Computed values

GGA-PBEsol run on SnGe3 (R3m), (11-20) surface, 6.3 Å film, hydrogen-capped finished: E_surf with the bulk solid and H₂ molecules as reference states = 0.358 J m⁻²
r²SCAN run on (001)-oriented germanium surface (P4₂/mnm), H-terminated 10.0 Å slab finished: E_surf with the bulk solid and H₂ molecules as reference states = 0.147 J m⁻²
r²SCAN run on (10-11)-oriented GeSi₅ surface (R32), H-terminated 11.1 Å slab finished: E_surf with the bulk solid and H₂ molecules as reference states = 0.289 J m⁻²
MACE-MPA-0 (machine-learned potential) run on SnGe (P63/mmc), (0001) surface, 14.1 Å film, hydrogen-capped finished: E_surf with the bulk solid and H₂ molecules as reference states = 0.320 J m⁻²
LAK run on (010)-oriented SiSn surface (Pnnm), H-terminated 12.7 Å slab (remark: doubtful: it includes the strain energy of another functional's geometry) finished: E_surf with the bulk solid and H₂ molecules as reference states = 0.206 J m⁻²
HSE run on SnGe2 (Imma), (001) surface, 12.0 Å film, hydrogen-capped (remark: doubtful: it includes the strain energy of another functional's geometry) finished: E_surf with the bulk solid and H₂ molecules as reference states = 0.587 J m⁻²
HSE run on (110)-oriented SnSiGe₂ surface (Imm2), H-terminated 11.8 Å slab (remark: doubtful: it includes the strain energy of another functional's geometry) finished: E_surf with the bulk solid and H₂ molecules as reference states = 0.264 J m⁻²